the TiPt4(001) surface (space group Imma) (14.0 Å film) was studied in HISS, where its density of electronic states g(E) within roughly 0.2 eV on either side of the Fermi level equals 0.486 states/eV per atom.